Relaxed structures from a DFT study of these cases:
- a Ga dangling bond (backed by three N) with added NH2 near the interface of Al2O3 on Al0.25Ga0.75N(0001)
- a Ga dangling bond (backed by three N) near the interface of Al2O3 on Al0.25Ga0.75N(0001)

They can include metastable forms and reference structures, such as a clean host or a free molecule. Learned potentials proposed many of the starting structures, and made any amorphous part.

A periodic cell (Al71Ga56H5N76O79, charge +4), relaxed in r2SCAN:
287
Lattice="11.4785 0 0 -0.4415 11.47 0 -0.3357 -0.4538 23.5157" pbc="T T T"
N 3.489 0.884 0.026
N 2.528 3.99 0.129
N 10.932 4.781 0.114
N 7.83 5.484 0.099
N 0.788 10.086 0.063
N 0.351 1.674 0.205
N 8.708 2.39 0.182
N 4.7 6.277 0.228
N 6.912 8.575 0.198
N 6.527 0.141 0.342
N 1.724 7.072 0.278
N 10.028 7.839 0.326
N 3.939 9.323 0.253
N 9.104 10.918 0.338
N 5.6 3.157 0.441
Ga 2.173 2.167 0.74
Al 5.154 1.373 0.808
Ga 10.477 2.993 0.76
Ga 7.401 3.725 0.761
Ga 4.279 4.487 0.821
Ga 1.202 5.25 0.803
Ga 9.57 6.003 0.815
Ga 6.53 6.756 0.8
Ga 2.549 10.609 0.761
Ga 10.947 11.33 0.814
Al 8.272 0.702 0.906
Al 3.469 7.575 0.852
Ga 0.343 8.346 0.85
Ga 8.659 9.086 0.908
Al 5.655 9.814 0.874
N 5.16 1.363 2.739
N 2.145 2.159 2.713
N 10.507 2.959 2.716
N 3.389 7.553 2.74
N 2.541 10.659 2.725
N 8.234 0.672 2.784
N 7.4 3.721 2.762
N 4.301 4.484 2.785
N 1.227 5.294 2.758
N 9.605 6.009 2.773
N 6.515 6.79 2.759
N 0.385 8.299 2.793
N 8.717 9.083 2.826
N 5.653 9.878 2.762
N 10.94 11.363 2.758
Ga 5.626 3.171 3.349
Al 6.507 0.156 3.375
Al 3.419 0.912 3.364
Ga 0.358 1.684 3.365
Ga 8.748 2.447 3.385
Ga 2.516 3.962 3.36
Ga 10.942 4.737 3.387
Ga 7.835 5.511 3.385
Ga 4.741 6.292 3.372
Al 1.672 7.037 3.377
Ga 10.067 7.803 3.387
Ga 6.948 8.576 3.419
Ga 3.859 9.357 3.357
Ga 0.8 10.103 3.4
Ga 9.163 10.879 3.406
N 6.522 0.169 5.272
N 3.397 0.887 5.276
N 0.308 1.714 5.324
N 8.78 2.466 5.343
N 5.642 3.205 5.306
N 2.539 3.969 5.309
N 10.924 4.698 5.348
N 7.809 5.536 5.335
N 4.79 6.307 5.325
N 1.659 7.029 5.277
N 10.03 7.832 5.34
N 3.834 9.38 5.309
N 0.819 10.119 5.347
N 6.986 8.556 5.37
N 9.168 10.833 5.362
Ga 8.284 0.668 5.946
Ga 5.167 1.414 5.916
Ga 7.413 3.725 5.937
Ga 4.312 4.502 5.899
Ga 9.611 6.023 5.925
Al 6.525 6.805 5.918
Ga 3.419 7.577 5.92
Ga 0.344 8.322 5.938
Al 8.732 9.079 5.939
Ga 5.625 9.855 5.925
Al 2.542 10.62 5.936
Ga 11.387 -0.09 5.965
Ga 2.091 2.182 5.954
Al 10.507 2.953 5.962
Ga 1.217 5.254 5.954
N 4.271 4.491 7.837
N 6.532 6.802 7.806
N 8.754 9.091 7.842
N 2.562 10.597 7.837
N -0.058 -0.058 7.929
N 8.29 0.7 7.922
N 5.162 1.435 7.871
N 2.06 2.22 7.929
N 10.501 2.9 7.879
N 7.444 3.694 7.897
N 1.254 5.221 7.928
N 9.619 6.007 7.866
N 3.436 7.616 7.87
N 0.348 8.31 7.888
N 5.585 9.87 7.876
Ga 5.623 3.231 8.437
Ga 4.757 6.292 8.419
Ga 6.961 8.61 8.444
Ga 6.499 0.18 8.497
Ga 3.391 0.911 8.511
Al 0.338 1.68 8.544
Al 8.759 2.449 8.467
Al 2.574 3.962 8.478
Ga 10.915 4.721 8.501
Ga 7.843 5.527 8.469
Ga 1.683 7.048 8.5
Ga 10.064 7.785 8.502
Al 3.854 9.369 8.471
Ga 0.805 10.087 8.538
Ga 9.208 10.869 8.497
N 4.77 6.274 10.339
N 8.788 2.456 10.397
N 5.601 3.265 10.374
N 2.659 3.972 10.388
N 7.819 5.541 10.421
N 6.936 8.696 10.38
N 3.859 9.411 10.368
N 6.483 0.203 10.502
N 3.372 0.877 10.484
N 0.314 1.674 10.499
N 10.884 4.702 10.474
N 1.699 7.03 10.473
N 10.066 7.752 10.454
N 0.836 10.041 10.512
N 9.219 10.877 10.481
Ga 8.296 0.677 10.921
Ga 7.389 3.733 10.884
Ga 1.25 5.203 10.874
Ga 5.117 1.512 11.013
Al 10.499 2.942 11.031
Al 4.381 4.56 10.988
Ga 6.498 6.862 10.968
Ga 3.496 7.595 10.969
Ga 8.75 9.07 10.979
Al 5.583 9.891 10.993
Ga 2.097 2.226 11.062
Ga 0.346 8.247 11.132
Al 2.548 10.582 11.093
Ga -0.039 -0.178 11.198
Ga 9.551 6.006 11.172
O 7.341 3.351 12.718
O 1.208 5.009 12.705
O 6.595 7.365 12.73
O 5.354 9.966 12.748
O 4.775 1.978 12.842
O 4.759 4.754 12.753
O 3.886 7.503 12.771
O 9.038 8.997 12.83
O 10.444 3.003 12.857
O 2.55 10.717 12.883
N 8.311 0.235 13.037
O 1.895 2.422 12.993
O 9.012 6.112 13.008
O 0.234 7.876 13.032
O -0.321 10.788 13.051
H 8.429 10.833 13.134
H 7.345 -0.059 13.256
Al 5.705 3.361 13.611
Al 8.146 7.645 13.563
Al 8.801 2.989 13.66
Al 0.564 3.604 13.658
Al 5.318 8.32 13.704
Al 4.017 6.054 13.783
Al 0.876 6.388 13.771
Al 4.108 10.757 13.85
Al 3.349 2.131 13.961
Al 10.588 9.114 13.982
O 8.745 1.108 14.144
Al 1.176 11.079 14.17
O -0.331 5.355 14.574
O 2.438 6.165 14.646
O 5.59 0.377 14.811
O 4.231 3.467 14.822
Al 9.379 5.731 14.793
O 6.972 8.603 14.759
O 3.189 0.587 14.915
O 5.118 6.794 14.912
O 4.229 9.317 14.865
O 9.077 3.944 15.045
O 9.637 7.624 14.973
O 0.585 0.75 15.148
O 6.835 2.839 15.056
O 0.725 9.588 15.109
O 9.457 10.194 15.099
Al 10.348 0.385 15.16
O 0.891 3.365 15.387
Al 6.959 1.109 15.544
O 7.555 5.872 15.469
Al 7.993 9.573 15.877
Al 6.517 7.244 16.001
Al 7.542 4.166 16.149
Al -0.097 4.76 16.321
Al 4.478 0.712 16.352
Al 2.366 6.355 16.413
O 7.31 11.117 16.376
O 10.173 1.454 16.508
Al 0.549 1.977 16.53
Al 4.326 3.849 16.554
Al 4.027 9.018 16.555
O 2.518 8.098 16.739
O 9.753 5.7 16.788
Al 0.982 9.089 16.785
O 0.74 6.174 16.856
Al 9.657 7.482 16.919
O 3.736 2.241 17.027
O 7.992 8.181 16.974
O 6.08 1.334 17.097
O 5.933 4.439 17.102
O 5.324 7.959 17.219
O 3.252 5.088 17.269
O 10.786 8.806 17.308
O 3.935 10.648 17.301
O -0.202 3.415 17.532
O 8.476 3.728 17.65
Al 9.602 2.403 17.899
Al 7.146 0.296 17.964
O 1.479 1.314 17.981
O 1.556 9.806 18.368
O 8.491 1.127 18.611
Al 9.072 5.263 18.555
Al 3.099 2.178 18.658
Al 5.889 4.611 18.895
O 9.71 7.104 18.852
Al 5.059 7.595 18.942
Al 10.254 9.218 18.992
Al 1.495 -0.102 19.122
O 5.885 10.706 19.095
O 2.084 3.577 19.192
Al 2.917 5.213 19.226
O 8.647 10.037 19.196
Al 4.057 10.569 19.222
O -0.662 10.935 19.184
O 4.792 3.226 19.33
Al 0.254 3.372 19.339
O 4.647 5.92 19.252
O 3.73 8.729 19.269
O 10.555 2.05 19.421
O 1.673 6.549 19.354
O 3.377 0.557 19.46
O 10.621 4.834 19.492
O 7.487 5.123 19.547
Al 1.933 8.355 19.53
Al 9.817 0.405 19.576
Al -0.193 6.571 19.701
Al 7.088 9.599 19.743
O 6.486 8.003 19.814
O 0.101 8.425 19.951
O 1.58 -0.333 21.026
Al 5.175 2.88 21.041
O 3.045 5.019 21.147
O 0.538 3.514 21.217
O 3.968 10.53 21.181
O 9.228 0.536 21.29
O 6.607 1.976 21.329
O 2.032 8.584 21.347
O 5.746 4.608 21.45
O 3.499 2.24 21.461
O 8.887 3.742 21.464
Al 7.548 5.021 21.49
O 10.789 6.272 21.457
O 7.211 9.662 21.512
Al 3.195 0.384 21.562
O 7.987 6.805 21.614
O 4.804 7.527 21.603
O 9.992 9.192 21.609
Al 0.461 9.515 21.633
Al 10.565 4.448 21.713
Al 8.274 2.03 21.807
Al 2.238 3.554 21.759
Al 6.603 7.973 21.761
Al 4.447 5.787 21.875
Al 3.657 8.911 21.899
Al 9.602 7.447 22.013
Al 8.721 10.392 22.036
H 0.016 1.2 22.698
H 6.203 -0.316 22.831
H 1.352 6.646 22.772

A periodic cell (Al71Ga56H5N76O79, charge +1, net moment 1 μB), relaxed in r2SCAN:
287
Lattice="11.4785 0 0 -0.4415 11.47 0 -0.3357 -0.4538 23.5157" pbc="T T T"
N 3.486 0.886 0.019
N 5.573 3.179 0.042
N 2.524 4.001 0.129
N 10.942 4.796 0.125
N 7.837 5.496 0.07
N 0.796 10.09 0.066
N 0.348 1.684 0.202
N 8.715 2.4 0.157
N 4.706 6.29 0.209
N 6.914 8.594 0.192
N 6.529 0.164 0.322
N 1.728 7.08 0.283
N 10.033 7.845 0.334
N 3.942 9.327 0.26
N 9.108 10.922 0.338
Al 5.168 1.459 0.73
Ga 2.174 2.179 0.724
Ga 7.342 3.721 0.692
Ga 10.466 3.006 0.756
Ga 4.317 4.464 0.772
Ga 1.213 5.254 0.812
Ga 9.561 6.001 0.817
Ga 6.533 6.764 0.786
Al 3.478 7.572 0.85
Ga 2.559 10.623 0.761
Ga 10.951 11.34 0.811
Al 8.275 0.72 0.886
Ga 0.348 8.352 0.855
Ga 8.659 9.093 0.906
Al 5.658 9.837 0.865
N 5.159 1.395 2.676
N 2.139 2.17 2.701
N 10.501 2.971 2.711
N 7.386 3.728 2.694
N 4.303 4.491 2.733
N 6.511 6.798 2.742
N 3.385 7.557 2.738
N 2.539 10.668 2.723
N 8.227 0.684 2.766
N 1.225 5.303 2.765
N 9.597 6.013 2.773
N 0.381 8.305 2.797
N 8.712 9.091 2.824
N 5.648 9.893 2.752
N 10.936 11.372 2.756
Al 6.488 0.185 3.341
Al 3.428 0.933 3.331
Ga 5.626 3.195 3.32
Ga 2.535 3.976 3.343
Ga 3.855 9.363 3.344
Ga 0.352 1.7 3.352
Ga 8.721 2.477 3.357
Ga 10.936 4.746 3.384
Ga 7.818 5.503 3.365
Ga 4.741 6.284 3.355
Al 1.669 7.043 3.377
Ga 10.056 7.806 3.383
Ga 6.938 8.578 3.406
Ga 0.795 10.114 3.392
Ga 9.15 10.892 3.393
N 6.503 0.18 5.246
N 3.385 0.897 5.249
N 0.296 1.725 5.315
N 8.767 2.477 5.322
N 5.632 3.219 5.283
N 2.529 3.978 5.3
N 7.796 5.546 5.327
N 4.784 6.316 5.317
N 1.648 7.033 5.278
N 10.019 7.836 5.34
N 3.821 9.385 5.299
N 0.809 10.122 5.341
N 10.911 4.705 5.351
N 6.973 8.561 5.361
N 9.155 10.838 5.354
Ga 11.378 -0.081 5.948
Ga 8.268 0.682 5.921
Ga 5.153 1.435 5.887
Ga 2.082 2.193 5.939
Al 10.488 2.957 5.949
Ga 7.401 3.735 5.921
Ga 4.305 4.509 5.887
Ga 1.208 5.252 5.95
Ga 9.592 6.025 5.924
Al 6.516 6.809 5.92
Ga 3.413 7.578 5.909
Ga 0.331 8.324 5.931
Al 8.717 9.082 5.923
Ga 5.614 9.864 5.904
Al 2.533 10.633 5.913
N 5.129 1.458 7.838
N 4.256 4.501 7.834
N 6.524 6.82 7.818
N 8.733 9.089 7.831
N 2.545 10.609 7.815
N -0.065 -0.051 7.907
N 8.265 0.704 7.894
N 2.04 2.231 7.922
N 10.479 2.902 7.871
N 7.428 3.703 7.888
N 1.235 5.221 7.934
N 9.604 6.014 7.879
N 3.413 7.616 7.864
N 0.326 8.31 7.89
N 5.559 9.871 7.858
Ga 5.609 3.241 8.432
Ga 4.744 6.302 8.413
Al 3.823 9.372 8.447
Ga 6.458 0.195 8.457
Ga 3.371 0.922 8.497
Al 0.318 1.686 8.536
Al 8.734 2.448 8.46
Al 2.561 3.968 8.477
Ga 10.895 4.717 8.508
Ga 7.826 5.529 8.478
Ga 1.663 7.047 8.502
Ga 10.029 7.805 8.495
Ga 6.946 8.636 8.457
Ga 0.79 10.09 8.522
Ga 9.194 10.87 8.469
N 4.765 6.282 10.338
N 3.783 9.406 10.343
N 6.389 0.22 10.418
N 8.756 2.466 10.384
N 5.587 3.277 10.374
N 2.65 3.974 10.393
N 7.799 5.545 10.439
N 10.216 7.578 10.444
N 6.856 8.745 10.396
N 9.229 10.918 10.388
N 3.337 0.885 10.475
N 0.295 1.674 10.494
N 10.869 4.671 10.488
N 1.696 7.011 10.48
N 0.824 10.032 10.494
Ga 8.213 0.704 10.922
Ga 7.372 3.729 10.928
Ga 1.231 5.187 10.892
Ga 5.079 1.529 11.01
Al 4.375 4.567 10.991
Ga 6.492 6.886 10.963
Ga 3.486 7.589 10.972
Al 5.47 9.932 10.963
Ga 2.07 2.228 11.068
Al 10.462 2.912 11.062
Al 2.512 10.599 11.101
Ga -0.067 -0.196 11.161
Ga 9.522 5.938 11.236
Ga 0.394 8.258 11.189
Ga 8.317 9.553 11.36
N 7.68 11.092 12.515
O 7.345 3.295 12.746
O 1.186 4.971 12.722
O 6.607 7.378 12.724
O 9.21 8.724 12.723
O 5.201 9.929 12.712
O 4.734 1.997 12.849
O 4.768 4.75 12.755
O 3.875 7.469 12.775
O 10.411 2.969 12.885
O 2.514 10.759 12.894
O 1.871 2.404 12.998
O -0.297 10.703 12.979
H 6.791 11.03 13.001
O 8.981 6.003 13.053
O 0.301 7.849 13.069
H 8.407 11.179 13.209
Al 5.697 3.356 13.636
Al 8.17 7.563 13.576
Al 0.526 3.558 13.684
Al 5.295 8.319 13.701
Al 8.776 2.886 13.78
Al 4.021 6.028 13.801
Al 0.882 6.342 13.802
Al 4.07 10.78 13.885
Al 3.322 2.15 13.988
Al 10.613 9.118 13.963
Al 1.111 11.117 14.154
O 8.729 1.274 14.567
O -0.335 5.317 14.597
O 2.447 6.138 14.663
O 6.991 8.581 14.736
O 5.612 0.38 14.815
O 4.169 3.506 14.847
Al 9.37 5.682 14.848
O 3.183 0.615 14.949
O 5.125 6.794 14.909
O 4.23 9.32 14.883
O 9.635 7.587 14.982
O 9.457 10.191 15.034
O 0.476 0.778 15.074
O 6.727 2.911 15.088
O 9.054 3.939 15.106
O 0.728 9.617 15.109
Al 10.199 0.44 15.266
Al 7.088 1.095 15.449
O 0.896 3.335 15.412
O 7.539 5.857 15.522
Al 8.02 9.546 15.847
Al 6.523 7.246 16.011
Al 7.505 4.143 16.207
Al -0.08 4.735 16.344
Al 4.568 0.748 16.37
Al 2.382 6.352 16.429
O 7.331 11.035 16.419
Al 0.574 1.925 16.57
Al 4.357 3.852 16.594
Al 4.039 9.036 16.578
O 2.526 8.103 16.73
O 10.318 1.294 16.772
O 9.768 5.692 16.814
Al 0.993 9.102 16.774
O 0.752 6.166 16.85
Al 9.664 7.472 16.93
O 6.19 1.346 17.045
O 8.001 8.167 16.968
O 3.83 2.247 17.124
O 5.938 4.419 17.23
O 5.326 7.949 17.224
O 3.273 5.102 17.291
O 10.798 8.802 17.294
O 3.98 10.668 17.311
O -0.186 3.41 17.557
O 8.501 3.71 17.685
Al 7.193 0.295 17.952
O 1.531 1.312 17.989
Al 9.629 2.394 17.964
O 1.571 9.803 18.355
Al 9.083 5.251 18.573
O 8.508 1.122 18.666
Al 3.272 2.227 18.811
O 9.73 7.118 18.857
Al 5.075 7.582 18.95
Al 10.282 9.221 18.982
Al 1.533 -0.089 19.105
Al 5.891 4.548 19.063
O 5.917 10.714 19.098
O 2.109 3.587 19.208
O 8.683 10.026 19.204
Al 4.101 10.574 19.235
O -0.625 10.93 19.184
Al 2.93 5.216 19.254
O 4.649 5.92 19.299
O 3.749 8.735 19.255
Al 0.287 3.375 19.352
O 1.689 6.56 19.352
O 3.406 0.523 19.477
O 10.58 2.064 19.487
O 4.786 3.189 19.521
O 10.65 4.85 19.49
Al 1.951 8.366 19.526
Al 9.86 0.4 19.582
O 7.528 5.132 19.577
Al -0.178 6.577 19.704
Al 7.115 9.604 19.735
O 6.503 8.012 19.808
O 0.121 8.429 19.95
O 1.586 -0.35 21.021
O 6.707 1.989 21.217
O 0.545 3.539 21.226
O 3.041 5.037 21.176
O 3.988 10.526 21.198
O 9.294 0.528 21.301
O 2.049 8.584 21.346
O 3.4 2.204 21.431
Al 5.22 2.848 21.422
O 5.787 4.675 21.416
O 8.929 3.766 21.473
Al 7.584 5.046 21.519
O 10.811 6.288 21.463
O 7.234 9.675 21.503
Al 3.182 0.375 21.557
O 8.014 6.842 21.61
O 4.819 7.555 21.596
O 10.017 9.196 21.619
Al 0.473 9.516 21.634
Al 10.586 4.465 21.73
Al 8.324 2.037 21.776
Al 2.236 3.555 21.765
Al 6.62 7.991 21.762
Al 4.464 5.81 21.859
Al 3.668 8.918 21.913
Al 9.622 7.46 22.023
Al 8.744 10.395 22.037
H 0.003 1.207 22.696
H 6.223 -0.308 22.811
H 1.357 6.646 22.777

A periodic cell (Al71Ga56H5N76O79), relaxed in r2SCAN:
287
Lattice="11.4785 0 0 -0.4415 11.47 0 -0.3357 -0.4538 23.5157" pbc="T T T"
N 3.491 0.893 0.022
N 5.575 3.183 0.042
N 8.719 2.402 0.147
N 2.527 4.007 0.125
N 10.943 4.8 0.117
N 7.838 5.499 0.068
N 0.798 10.095 0.064
N 0.352 1.689 0.196
N 4.706 6.294 0.209
N 6.916 8.595 0.188
N 6.532 0.167 0.315
N 1.728 7.086 0.278
N 10.035 7.848 0.326
N 3.941 9.329 0.26
N 9.111 10.925 0.332
Al 5.172 1.465 0.729
Ga 2.178 2.186 0.721
Ga 10.468 3.011 0.747
Ga 7.345 3.724 0.684
Ga 4.319 4.467 0.769
Ga 1.214 5.259 0.804
Ga 9.563 6.005 0.809
Ga 6.534 6.766 0.782
Al 3.479 7.575 0.848
Ga 2.561 10.629 0.759
Ga 10.953 11.345 0.805
Al 8.278 0.724 0.877
Ga 0.348 8.358 0.851
Ga 8.661 9.096 0.899
Al 5.659 9.84 0.859
N 5.162 1.401 2.673
N 2.143 2.178 2.697
N 10.505 2.979 2.702
N 7.389 3.735 2.687
N 4.305 4.499 2.728
N 6.512 6.807 2.737
N 3.386 7.567 2.735
N 5.651 9.902 2.746
N 2.542 10.677 2.72
N 10.939 11.381 2.749
N 8.23 0.692 2.757
N 1.229 5.313 2.757
N 9.602 6.023 2.764
N 0.384 8.315 2.793
N 8.715 9.1 2.816
Al 6.493 0.193 3.338
Al 3.432 0.941 3.332
Ga 0.356 1.708 3.348
Ga 8.725 2.485 3.349
Ga 5.628 3.203 3.315
Ga 2.537 3.985 3.34
Ga 3.858 9.373 3.344
Ga 10.94 4.757 3.375
Ga 7.822 5.512 3.354
Ga 4.741 6.292 3.351
Al 1.671 7.054 3.374
Ga 10.059 7.816 3.38
Ga 6.941 8.588 3.401
Ga 0.799 10.124 3.393
Ga 9.153 10.901 3.388
N 6.51 0.193 5.24
N 3.392 0.908 5.25
N 0.302 1.735 5.307
N 8.773 2.491 5.311
N 5.631 3.229 5.274
N 2.531 3.99 5.294
N 10.917 4.721 5.336
N 7.8 5.561 5.309
N 4.783 6.329 5.309
N 1.653 7.048 5.273
N 10.024 7.852 5.332
N 3.826 9.399 5.296
N 0.815 10.139 5.34
N 9.161 10.853 5.344
N 6.978 8.575 5.353
Ga 8.274 0.696 5.92
Ga 5.161 1.446 5.892
Ga 2.087 2.205 5.939
Al 10.496 2.973 5.937
Ga 7.4 3.751 5.905
Ga 4.307 4.521 5.887
Ga 1.211 5.268 5.947
Ga 9.595 6.039 5.917
Al 6.518 6.821 5.906
Ga 3.417 7.594 5.914
Ga 0.336 8.34 5.934
Al 8.722 9.098 5.924
Ga 5.62 9.879 5.905
Al 2.54 10.645 5.921
Ga 11.381 -0.068 5.952
N 5.142 1.468 7.843
N 10.493 2.925 7.846
N 4.257 4.515 7.829
N 6.52 6.83 7.794
N 8.74 9.114 7.822
N 2.556 10.624 7.823
N -0.065 -0.033 7.912
N 8.274 0.729 7.889
N 2.046 2.245 7.918
N 7.421 3.726 7.855
N 1.24 5.243 7.924
N 9.606 6.03 7.861
N 3.42 7.641 7.868
N 0.337 8.332 7.885
N 5.569 9.889 7.853
Al 8.74 2.492 8.435
Ga 5.617 3.258 8.435
Ga 4.746 6.318 8.413
Ga 6.948 8.638 8.439
Ga 6.474 0.207 8.472
Ga 3.38 0.94 8.507
Al 0.32 1.708 8.536
Al 2.561 3.986 8.476
Ga 10.897 4.738 8.503
Ga 7.825 5.545 8.463
Ga 1.667 7.069 8.506
Ga 10.046 7.811 8.502
Al 3.843 9.395 8.469
Ga 0.798 10.111 8.534
Ga 9.193 10.896 8.479
N 8.768 2.529 10.315
N 4.754 6.302 10.334
N 6.435 0.228 10.438
N 5.588 3.295 10.371
N 2.639 3.995 10.386
N 7.794 5.567 10.409
N 10.047 7.788 10.45
N 6.921 8.729 10.375
N 3.843 9.436 10.367
N 9.208 10.907 10.438
N 3.352 0.907 10.479
N 0.291 1.701 10.485
N 10.864 4.719 10.476
N 1.68 7.047 10.482
N 0.836 10.064 10.503
Ga 8.267 0.737 10.872
Ga 7.385 3.755 10.941
Ga 1.223 5.216 10.892
Ga 5.101 1.543 11.018
Al 4.365 4.585 10.983
Ga 6.489 6.892 10.963
Ga 3.481 7.62 10.973
Ga 8.732 9.127 10.999
Al 5.575 9.934 10.997
Ga 2.069 2.246 11.07
Al 10.451 2.953 11.055
Ga 0.326 8.274 11.147
Al 2.54 10.616 11.116
Ga -0.063 -0.159 11.186
Ga 9.526 6.033 11.158
O 4.704 4.777 12.745
O 1.16 4.988 12.718
O 6.582 7.388 12.726
O 5.319 9.973 12.744
N 8.271 0.893 12.753
O 7.298 3.444 12.765
O 3.864 7.514 12.776
O 9.04 9.011 12.832
O 4.744 2.008 12.86
O 10.419 2.941 12.87
O 2.563 10.791 12.908
H 7.327 0.633 13.041
O 1.867 2.416 12.997
O 8.998 6.158 12.977
O 0.216 7.882 13.044
O -0.273 10.748 13
H 8.834 0.134 13.13
Al 5.682 3.406 13.63
Al 8.144 7.675 13.562
Al 8.719 2.668 13.728
Al 0.491 3.562 13.678
Al 5.304 8.333 13.705
Al 3.974 6.06 13.792
Al 0.822 6.374 13.777
Al 4.133 10.796 13.876
Al 3.32 2.171 13.988
Al 10.556 9.191 13.968
Al 1.122 11.155 14.184
O -0.373 5.331 14.579
O 2.393 6.188 14.646
Al 9.315 5.673 14.732
O 4.131 3.549 14.835
O 6.953 8.579 14.769
O 5.597 0.398 14.876
O 5.087 6.794 14.913
O 4.222 9.333 14.874
O 3.15 0.659 14.975
O 8.986 3.936 14.95
O 9.608 7.605 14.971
O 0.462 0.791 15.134
O 8.768 1.38 15.077
O 6.653 2.886 15.097
O 0.728 9.646 15.12
O 9.441 10.202 15.15
O 0.864 3.346 15.414
Al 10.214 0.416 15.479
O 7.517 5.849 15.484
Al 7.055 1.112 15.583
Al 7.972 9.538 15.897
Al 6.503 7.22 16.004
Al 7.526 4.125 16.131
Al -0.125 4.738 16.323
Al 4.531 0.755 16.393
Al 2.347 6.358 16.417
O 7.219 10.961 16.525
Al 0.613 1.933 16.616
Al 4.352 3.874 16.575
Al 4.031 9.037 16.565
O 2.512 8.107 16.736
O 9.736 5.669 16.794
Al 0.987 9.116 16.775
O 0.723 6.153 16.858
Al 9.657 7.456 16.891
O 10.473 1.139 17.029
O 7.985 8.127 16.982
O 6.136 1.349 17.14
O 3.806 2.276 17.119
O 5.939 4.43 17.206
O 5.31 7.948 17.222
O 3.263 5.122 17.28
O 10.801 8.785 17.295
O 3.958 10.66 17.325
O -0.201 3.405 17.555
O 8.506 3.68 17.632
Al 7.152 0.292 18.026
Al 9.63 2.373 17.976
O 1.571 1.345 18.06
O 1.567 9.81 18.367
Al 9.077 5.234 18.538
O 8.484 1.13 18.698
Al 3.255 2.228 18.81
O 9.729 7.106 18.845
Al 5.068 7.577 18.942
Al 5.892 4.539 19.024
Al 10.28 9.208 18.974
Al 1.537 -0.091 19.138
O 2.106 3.606 19.214
Al 2.929 5.225 19.241
O 8.684 10.02 19.19
Al 4.09 10.56 19.246
O 5.898 10.694 19.157
O -0.615 10.911 19.235
O 4.652 5.913 19.294
O 1.683 6.559 19.348
O 3.741 8.723 19.274
Al 0.281 3.376 19.353
O 3.425 0.523 19.501
O 10.56 2.085 19.532
O 4.786 3.192 19.52
O 10.639 4.843 19.488
Al 1.942 8.359 19.526
Al 9.868 0.401 19.569
O 7.529 5.105 19.559
Al -0.188 6.57 19.687
Al 7.123 9.578 19.726
O 6.498 7.992 19.807
O 0.117 8.419 19.949
O 1.598 -0.347 21.04
O 6.705 1.988 21.218
O 0.549 3.546 21.229
O 3.041 5.048 21.176
O 3.984 10.518 21.217
O 9.292 0.519 21.295
O 2.04 8.577 21.349
O 3.402 2.213 21.434
Al 5.22 2.856 21.405
O 5.788 4.676 21.426
O 8.926 3.765 21.473
Al 7.583 5.04 21.503
O 10.81 6.286 21.455
O 7.248 9.655 21.496
Al 3.194 0.38 21.559
O 8.015 6.833 21.602
O 4.818 7.553 21.601
O 10.021 9.191 21.621
Al 0.469 9.515 21.63
Al 10.583 4.466 21.718
Al 8.328 2.032 21.761
Al 2.239 3.566 21.759
Al 6.62 7.982 21.758
Al 4.466 5.809 21.858
Al 3.661 8.91 21.912
Al 9.623 7.455 22.015
Al 8.748 10.39 22.029
H 0.01 1.212 22.69
H 6.22 -0.303 22.805
H 1.359 6.654 22.772
